{"compound": "cation–anion codoped Pca2₁ HfO2 (Y on 3.12% of cation sites, F on 1.56% of anion sites)", "system": "unstressed, one Hf31YO63F SQS, uniform polarization inversion, SA-type oxygen displacement across the cation planes, Pbcm structure on the path", "method": "r²SCAN+rVV10", "mean displacement of the anion sublattice relative to the cation sublattice [Å]": 0.695, "average effective charge carried by an anion during switching [e]": -2.01}
{"compound": "polar Pca2₁ phase of HfO2 with 3.12 cat.% Be and compensating vacancies on 1.56% of O sites", "system": "unstressed, a single quasi-random Hf31BeO63 supercell, uniform P reversal in which polar and spacer layers trade places", "method": "r²SCAN+rVV10", "mean displacement of the anion sublattice relative to the cation sublattice [Å]": 0.503, "average effective charge carried by an anion during switching [e]": -1.99}
{"compound": "La–Ce co-doped polar o-phase HfO2 (Pca2_1) with La on 6.25% and Ce on 3.12% of cation sites, compensated by vacancies on 1.56% of O sites", "system": "unstressed, one Hf29La2CeO63 SQS, uniform polarization inversion, polar → tetragonal → reversed polar", "method": "r²SCAN+rVV10", "remark": "the tetragonal structure is distorted", "mean displacement of the anion sublattice relative to the cation sublattice [Å]": 0.516, "average effective charge carried by an anion during switching [e]": -1.94}
{"compound": "Hf0.5Zr0.5O2:Ge (polar orthorhombic, Pca2_1) with Ge on 6.25% of cation sites and 1.56% of O sites vacant, the vacancies uncompensated", "system": "unstressed, a single quasi-random Hf15Zr15Ge2O63 supercell, uniform P reversal in which polar and spacer layers trade places", "method": "r²SCAN+rVV10", "mean displacement of the anion sublattice relative to the cation sublattice [Å]": 0.493, "average effective charge carried by an anion during switching [e]": -1.94}
{"compound": "In-doped wurtzite Al0.83Sc0.17N with In on 4.17% of cation sites", "system": "zero stress, single Al38Sc8In2N48 SQS, homogeneous polarization switching via the nonpolar h-BN-like phase", "method": "r²SCAN+rVV10", "mean displacement of the anion sublattice relative to the cation sublattice [Å]": 1.154, "average effective charge carried by an anion during switching [e]": -2.98}
{"compound": "noncentrosymmetric orthorhombic Pca2₁ polymorph of HfO2", "system": "(111) film, -3% biaxial strain, homogeneous switching via the tetragonal phase", "method": "r²SCAN+rVV10", "remark": "the tetragonal structure is distorted", "mean displacement of the anion sublattice relative to the cation sublattice [Å]": 0.610, "average effective charge carried by an anion during switching [e]": -1.96}
{"compound": "polar o-Hf0.5Zr0.5O2 co-doped on the cation sublattice with Ga (3.12%) and Ta (3.12%)", "system": "unstressed, a single quasi-random Hf15Zr15GaTaO64 supercell, uniform P reversal in which polar and spacer layers trade places", "method": "r²SCAN+rVV10", "mean displacement of the anion sublattice relative to the cation sublattice [Å]": 0.549, "average effective charge carried by an anion during switching [e]": -1.96}
{"compound": "polar Pca2₁ phase of Hf0.5Zr0.5O2 with 6.25 cat.% Ga and compensating vacancies on 1.56% of O sites", "system": "Hf15Zr15Ga2O63 SQS (one configuration), (111) film strained biaxially by +1%, collective polarization reversal, o-t-o path", "method": "r²SCAN+rVV10", "remark": "the tetragonal structure is distorted", "mean displacement of the anion sublattice relative to the cation sublattice [Å]": 0.466, "average effective charge carried by an anion during switching [e]": -1.95}
{"compound": "Nd-doped wurtzite AlN with Nd on 16.7% of cation sites", "system": "zero stress, single Al40Nd8N48 SQS, homogeneous polarization switching via the nonpolar h-BN-like phase", "method": "r²SCAN+rVV10", "mean displacement of the anion sublattice relative to the cation sublattice [Å]": 1.200, "average effective charge carried by an anion during switching [e]": -2.97}
{"compound": "Pca2₁ HfO2 with 6.25% Si on the cation sites", "system": "(001) thin film, in-plane biaxial strain -1%, one Hf30Si2O64 quasirandom supercell, homogeneous ferroelectric switching along the polar/spacer layer-exchange path", "method": "r²SCAN+rVV10", "mean displacement of the anion sublattice relative to the cation sublattice [Å]": 0.471, "average effective charge carried by an anion during switching [e]": -1.95}
{"compound": "polar orthorhombic (Pca21) HfO2 with Nb on 3.12% of the cation sites and N on 1.56% of the anion sites", "system": "stress-free, one quasi-random Hf31NbO63N cell, uniform polarization reversal with oxygen crossing the cation planes, through Pbcm", "method": "r²SCAN+rVV10", "mean displacement of the anion sublattice relative to the cation sublattice [Å]": 0.685, "average effective charge carried by an anion during switching [e]": -2.04}
{"compound": "polar orthorhombic (Pca21) Hf0.5Zr0.5O2 with Ce on 6.25% of the cation sites", "system": "(001) film at -3% biaxial strain, one quasi-random Hf15Zr15Ce2O64 cell, uniform polarization reversal through the tetragonal structure", "method": "r²SCAN+rVV10", "mean displacement of the anion sublattice relative to the cation sublattice [Å]": 0.599, "average effective charge carried by an anion during switching [e]": -2.06}
{"compound": "wurtzite Al0.75Sc0.25N with In on 4.17% of the cation sites", "system": "stress-free, one quasi-random Al34Sc12In2N48 cell, uniform polarization reversal through the layered hexagonal structure", "method": "r²SCAN+rVV10", "mean displacement of the anion sublattice relative to the cation sublattice [Å]": 1.118, "average effective charge carried by an anion during switching [e]": -2.99}
{"compound": "polar Pca2₁ phase of Hf0.5Zr0.5O2 with 6.25 cat.% Sc and compensating vacancies on 1.56% of O sites", "system": "(111) thin film, in-plane biaxial strain -2%, one Hf15Zr15Sc2O63 quasirandom supercell, homogeneous ferroelectric switching along the polar/spacer layer-exchange path", "method": "r²SCAN+rVV10", "mean displacement of the anion sublattice relative to the cation sublattice [Å]": 0.576, "average effective charge carried by an anion during switching [e]": -1.97}
{"compound": "La–Si co-doped polar o-phase Hf0.5Zr0.5O2 (Pca2_1) with La on 6.25% and Si on 3.12% of cation sites, compensated by vacancies on 1.56% of O sites", "system": "unstressed, one Zr15Hf14La2SiO63 SQS, uniform polarization inversion, polar → tetragonal → reversed polar", "method": "r²SCAN+rVV10", "remark": "includes an atom's hop to another site", "mean displacement of the anion sublattice relative to the cation sublattice [Å]": 0.507, "average effective charge carried by an anion during switching [e]": -1.96}
{"compound": "Pca2_1 ZrO2:Ce (12.5% of cation sites) with the dopants placed in successive adjacent cation planes perpendicular to the polar phase's c axis", "system": "Zr28Ce4O64 cell at zero stress, coherent polarization reversal along the Pbcm pathway, O ions moving across the cation planes", "method": "r²SCAN+rVV10", "mean displacement of the anion sublattice relative to the cation sublattice [Å]": 0.763, "average effective charge carried by an anion during switching [e]": -2.03}
{"compound": "polar orthorhombic (Pca21) Hf0.5Zr0.5O2 with Ca on 3.12% of the cation sites and compensating vacancies on 1.56% of the O sites", "system": "(001) film at +2% biaxial strain, one quasi-random Zr16Hf15CaO63 cell, uniform polarization reversal through the tetragonal structure", "method": "r²SCAN+rVV10", "remark": "the tetragonal structure is no minimum here, so the path may pass by others", "mean displacement of the anion sublattice relative to the cation sublattice [Å]": 0.491, "average effective charge carried by an anion during switching [e]": -1.88}
{"compound": "Hf0.5Zr0.5O2 in the polar orthorhombic Pca2_1 structure with Sc replacing 6.25% of the cations and O vacancies on 1.56% (compensating) and 1.56% (uncompensated) of the O sites", "system": "unstressed, one Hf15Zr15Sc2O62 SQS, uniform polarization inversion, polar → tetragonal → reversed polar", "method": "r²SCAN+rVV10", "mean displacement of the anion sublattice relative to the cation sublattice [Å]": 0.543, "average effective charge carried by an anion during switching [e]": -1.96}
{"compound": "magnesium- and zirconium-codoped wurtzite GaN, with 12.5% and 12.5% of cation sites occupied, respectively", "system": "zero stress, single Ga36Mg6Zr6N48 SQS, homogeneous polarization switching via the nonpolar h-BN-like phase", "method": "r²SCAN+rVV10", "mean displacement of the anion sublattice relative to the cation sublattice [Å]": 1.214, "average effective charge carried by an anion during switching [e]": -3.00}
{"compound": "magnesium- and titanium-codoped wurtzite AlN, with 8.33% and 8.33% of cation sites occupied, respectively", "system": "zero stress, single Al40Mg4Ti4N48 SQS, homogeneous polarization switching via the nonpolar h-BN-like phase", "method": "r²SCAN+rVV10", "mean displacement of the anion sublattice relative to the cation sublattice [Å]": 1.145, "average effective charge carried by an anion during switching [e]": -3.00}
{"compound": "polar Pca2₁ phase of Hf0.5Zr0.5O2 with 6.25 cat.% Dy and compensating vacancies on 1.56% of O sites", "system": "unstressed, one Hf15Zr15Dy2O63 SQS, uniform polarization inversion, SA-type oxygen displacement across the cation planes, Pbcm structure on the path", "method": "r²SCAN+rVV10", "mean displacement of the anion sublattice relative to the cation sublattice [Å]": 0.703, "average effective charge carried by an anion during switching [e]": -2.02}
{"compound": "polar orthorhombic (Pca21) ZrO2 with Ce on 6.25% of the cation sites", "system": "(111) film at -3% biaxial strain, one quasi-random Zr30Ce2O64 cell, uniform polarization reversal with the polar and spacer layers swapping roles", "method": "r²SCAN+rVV10", "mean displacement of the anion sublattice relative to the cation sublattice [Å]": 0.575, "average effective charge carried by an anion during switching [e]": -1.97}
{"compound": "In-doped wurtzite AlN with In on 50% of cation sites", "system": "zero stress, single Al24In24N48 SQS, homogeneous polarization switching via the nonpolar h-BN-like phase", "method": "r²SCAN+rVV10", "mean displacement of the anion sublattice relative to the cation sublattice [Å]": 1.281, "average effective charge carried by an anion during switching [e]": -2.97}
{"compound": "polar Pca2₁ phase of HfO2 with 3.12 cat.% Ca and compensating vacancies on 1.56% of O sites", "system": "(001) thin film, in-plane biaxial strain +2%, one Hf31CaO63 quasirandom supercell, homogeneous ferroelectric switching along the polar/spacer layer-exchange path", "method": "r²SCAN+rVV10", "mean displacement of the anion sublattice relative to the cation sublattice [Å]": 0.504, "average effective charge carried by an anion during switching [e]": -1.87}
{"compound": "wurtzite AlN with Ca on 4.17% of the cation sites and O on 4.17% of the anion sites", "system": "stress-free, one quasi-random Al46Ca2N46O2 cell, uniform polarization reversal through the layered hexagonal structure", "method": "r²SCAN+rVV10", "mean displacement of the anion sublattice relative to the cation sublattice [Å]": 1.166, "average effective charge carried by an anion during switching [e]": -2.93}
{"compound": "polar Pca2₁ phase of Hf0.5Zr0.5O2 with 6.25 cat.% Fe and compensating vacancies on 1.56% of O sites", "system": "unstressed, one Hf15Zr15Fe2O63 SQS, uniform polarization inversion, polar → tetragonal → reversed polar", "method": "r²SCAN+rVV10", "remark": "the tetragonal structure is distorted", "mean displacement of the anion sublattice relative to the cation sublattice [Å]": 0.536, "average effective charge carried by an anion during switching [e]": -1.96}
{"compound": "polar Pca2₁ phase of HfO2 with 3.12 cat.% Ba and compensating vacancies on 1.56% of O sites", "system": "ε = +3% (biaxial), (001) film, Hf31BaO63 SQS supercell, uniform P reversal, oxygen moving across the cation planes via a Pbcm structure", "method": "r²SCAN+rVV10", "mean displacement of the anion sublattice relative to the cation sublattice [Å]": 0.756, "average effective charge carried by an anion during switching [e]": -2.12}
{"compound": "cation–anion codoped Pca2₁ ZrO2 (Ga on 3.12% of cation sites, F on 1.56% of anion sites)", "system": "unstressed, a single quasi-random Zr31GaO63F supercell, uniform P reversal in which polar and spacer layers trade places", "method": "r²SCAN+rVV10", "mean displacement of the anion sublattice relative to the cation sublattice [Å]": 0.545, "average effective charge carried by an anion during switching [e]": -1.95}
{"compound": "La–Y co-doped polar o-phase Hf0.5Zr0.5O2 (Pca2_1) with La on 3.12% and Y on 3.12% of cation sites, compensated by vacancies on 1.56% of O sites", "system": "unstressed, a single quasi-random Hf15Zr15LaYO63 supercell, uniform P reversal in which polar and spacer layers trade places", "method": "r²SCAN+rVV10", "mean displacement of the anion sublattice relative to the cation sublattice [Å]": 0.527, "average effective charge carried by an anion during switching [e]": -1.95}
{"compound": "noncentrosymmetric orthorhombic Pca2₁ polymorph of Hf0.5Zr0.5O2", "system": "ε = 0% (biaxial), (001) film, Hf16Zr16O64 SQS supercell, uniform P reversal, oxygen moving across the cation planes via a Pbcm structure", "method": "r²SCAN+rVV10", "mean displacement of the anion sublattice relative to the cation sublattice [Å]": 0.691, "average effective charge carried by an anion during switching [e]": -2.03}
{"compound": "noncentrosymmetric orthorhombic Pca2₁ polymorph of ZrO2", "system": "(001) film, 0% biaxial strain, homogeneous switching with exchange of the polar and spacer layers", "method": "r²SCAN+rVV10", "mean displacement of the anion sublattice relative to the cation sublattice [Å]": 0.576, "average effective charge carried by an anion during switching [e]": -1.97}
{"compound": "polar orthorhombic (Pca21) Hf0.5Zr0.5O2 with Ge on 6.25% of the cation sites", "system": "(111) film at +2% biaxial strain, one quasi-random Hf15Zr15Ge2O64 cell, uniform polarization reversal with the polar and spacer layers swapping roles", "method": "r²SCAN+rVV10", "mean displacement of the anion sublattice relative to the cation sublattice [Å]": 0.411, "average effective charge carried by an anion during switching [e]": -1.91}